ordered BeTe0.75Se0.25 (space group I-42m, #121), temperature: 300
functional: Boltzmann equation in r2SCAN+rVV10
mean lattice thermal conductivity at 300 K by the Boltzmann equation in r2SCAN: 42.21 W/(m K)
lattice thermal conductivity in its worst direction at 300 K by the Boltzmann equation in r2SCAN: 41.13 W/(m K)
ratio of the best direction's lattice thermal conductivity to the worst's at 300 K by the Boltzmann equation in r2SCAN: 1.04
mean width of the phonons, as a share of their frequency, in r2SCAN with dispersion forces at 300 K: 0.3 %